Calculated properties

1. hydroxylated α-cristobalite SiO2(101) (single silanols, 4.9 OH/nm²), band of the Si-O stretch of OH bonded to Si (mixed with the bend of OH bonded to Si; motion of the slab's own bonds; 6 modes per cell) at the reacting site before the step Ru(chd)(CO)3 → Ru(chd)(CO)2* + CO (chd = 1,3-cyclohexadiene), 1.6 nm² surface cell: r2SCAN+rVV10 (remark: such values missed their lab check in r2SCAN+rVV10) intensity-weighted mean harmonic frequency 916 cm^-1, harmonic vibrational frequency upon H-to-D isotopic substitution 884 cm^-1